First-principles data

r2SCAN gives the BiSnIn (110) surface [F4̄3m] (10.3 Å film) a surface energy γ of 0.3 J m-2. r2SCAN+SOC gives the Mo₂WNb₃ (100) surface [Cmmm] (6.8 Å film) (remark: doubtful: it includes the strain energy of another functional's geometry) a surface energy γ of 2.9 J m-2. HSEsol+SOC predicts that the AgAuZr₂ (110) surface [P4/mmm] (4.3 Å film) (remark: doubtful: it includes the strain energy of another functional's geometry) has a surface energy γ of 1.6 J m-2. HSE06 gives the (10-10) surface of Zr3Ir2PdAl3 [P-62m] (12.3 Å film) (remark: doubtful: it includes the strain energy of another functional's geometry) a surface energy γ of 2.3 J m-2. LDA predicts that the Al₄RhY₂Ge₂ (001) surface [I4/mmm] (9.8 Å film) (remark: doubtful: it includes the strain energy of another functional's geometry) has a surface energy γ of 1.1 J m-2. HSE06 gives the ordered Sr₀.₅Ca₀.₅AuSn (112̄0) surface [P3̄m1] (4.8 Å film) (remark: doubtful: it includes the strain energy of another functional's geometry) a surface energy γ of 0.8 J m-2. PET-OMAD-S (machine-learned potential) gives the (001) surface of Mg2PdSn2 [I41/amd] (9.8 Å film) a surface energy γ of 0.7 J m-2. LDA gives the SnMg₂SrSi (100) surface [I4mm] (4.6 Å film) a surface energy γ of 1.0 J m-2. PBEsol predicts that the (010) surface of MgPb2Sn2Se5 [Imm2] (12.0 Å film) has a surface energy γ of 0.2 J m-2. LDA predicts that the double perovskite ReFeCa₂O₆ (010) surface (11.1 Å film) (remark: doubtful: it includes the strain energy of another functional's geometry) has a surface energy γ of 1.6 J m-2. r2SCAN gives the (10-10) surface of Sc4Pd2AgIn [R-3m] (4.1 Å film) a surface energy γ of 1.3 J m-2. AM05 gives the BiScS₂ (010) surface [C2/c] (5.5 Å film) (remark: doubtful: it includes the strain energy of another functional's geometry) a surface energy γ of 0.6 J m-2. PBEsol gives the TcBa₃O₆ (010) surface [C2/m] (9.0 Å film) a surface energy γ of 0.8 J m-2. PET-OMat-S (machine-learned potential) gives the WNbTa₄ (110) surface [P4/mmm] (4.6 Å film) a surface energy γ of 2.3 J m-2. r2SCAN+rVV10 gives the (100) surface of FePd8 [I4/mmm] (8.2 Å film) (remark: doubtful: it includes the strain energy of another functional's geometry) a surface energy γ of 2.2 J m-2. PBEsol gives the TaCaNO₂ (100) surface [I4/mcm] (8.1 Å film) a surface energy γ of 1.3 J m-2.